First-principles data

rhombohedral Zn$_3$Al$_2$Se$_6$ (space group R3, No. 146), indium atom occupying a zinc lattice site ($\mathrm{In_{Zn}}$), x_In = 16.7% / r2SCAN+D4 / total spin magnetic moment of the cell: 0.969 Bohr magnetons / largest atomic spin magnetic moment: 0.229 Bohr magnetons
orthorhombic ordered Mg$_{0.2}$Zn$_{0.8}$O (space group Immm, No. 71), nickel atom occupying a zinc lattice site ($\mathrm{Ni_{Zn}}$) (site 2 of 2), 1/20 substitution / r²SCAN / total spin magnetic moment of the cell: 2 Bohr magnetons / largest atomic spin magnetic moment: 1.666 Bohr magnetons
trigonal Mg$_2$Zn$_4$SeTe$_5$ (space group P3m1, No. 156), neutral zinc-on-tellurium antisite ($\mathrm{Zn_{Te}}$) (site 5 of 5), simulation box of 36 atoms / r2SCAN+D3(BJ)-ATM (remark: doubtful) / total spin magnetic moment of the cell: 2 Bohr magnetons
rhombohedral ordered In$_{1.5}$Al$_{0.5}$O$_3$ (space group R$\bar{3}$, No. 148), zinc atom occupying an aluminum lattice site ($\mathrm{Zn_{Al}}$) (site 1 of 2), 1/4 substitution / PBEsol / total spin magnetic moment of the cell: 1 Bohr magnetons / largest atomic spin magnetic moment: 0.136 Bohr magnetons